{"compound": "Ti2HfMoC4", "space_group": "C2/m", "method": "r²SCAN", "density of states within about 0.2 eV of the Fermi energy [states/eV per atom]": 0.320, "Hill shear modulus [GPa]": 201.6, "VRH Young's modulus [GPa]": 487.1, "Poisson's ratio νH in the Hill approximation": 0.208, "vL (polycrystal) [km/s]": 8.212, "transverse acoustic velocity vT in polycrystalline form [km/s]": 4.987}
{"compound": "Pd5In", "space_group": "C2/m", "method": "PET-OMat-S (machine-learned potential)", "Hill shear modulus [GPa]": 44.25, "VRH Young's modulus [GPa]": 120.7, "Poisson's ratio νH in the Hill approximation": 0.364, "vL (polycrystal) [km/s]": 4.303, "transverse acoustic velocity vT in polycrystalline form [km/s]": 1.991, "ΘD (elastic) [K]": 264.8}
{"compound": "TiV2NbO8", "space_group": "P2/m", "system": "at 7.5 gigapascals", "method": "r²SCAN", "d_max from O to its first coordination shell [Å]": 2.032, "volume change [%]": -2.995}
{"compound": "BaPdS2", "space_group": "Cmcm", "method": "HSE", "V/N [Å³ per atom]": 25.8}
{"compound": "Rb2MgMnF6", "space_group": "P4/mmm", "method": "HSE", "remark": "not the ground state", "V/N [Å³ per atom]": 14.5}
{"compound": "Li2ThAs2", "space_group": "P-3m1", "method": "DD-r2SCANH", "computed band gap [eV]": 1.77}
{"compound": "SrNi2GaAl", "space_group": "I-4m2", "method": "r²SCAN", "density of states within about 0.2 eV of the Fermi energy [states/eV per atom]": 0.612}
{"compound": "Ru2CoAgAl6", "space_group": "Amm2", "system": "at 20 gigapascals", "method": "HSE", "computed band gap [eV]": 0.00}
{"compound": "C24H14N2O2Se2", "space_group": "P2_1/c", "method": "HSE06+D3", "remark": "doubtful: two programs disagree under rVV10", "harmonic mean of the directional hole effective masses [m0]": 4.319}
{"compound": "CoSbSe4", "space_group": "C2/m", "method": "rVV10", "average of the 6 shortest interatomic distances from the Co site [Å]": 2.455}
{"compound": "Cu4AgSn", "space_group": "C2", "method": "HSE", "density of states within about 0.2 eV of the Fermi energy [states/eV per atom]": 0.217}
{"compound": "spinel zinc gallate", "method": "AM05", "conduction-band effective mass [m0]": 0.24}